{"formula": "MgNi", "sg": "P4/mmm", "xc": "r²SCAN", "formation energy [eV/atom]": -0.09}
{"formula": "Pb3ZnO4", "sg": "I-43m", "case": "(111) surface plane", "xc": "r²SCAN", "remark": "perhaps lowered by a distortion", "surface energy [J/m2]": 0.30}
{"formula": "ScNb3N3", "sg": "Pm-3m", "xc": "r²SCAN", "volume [Å³/atom]": 12.0}
{"formula": "Sr4Pt5Cd", "sg": "C2/m", "xc": "GGA-PBEsol", "volume [Å³/atom]": 23.2}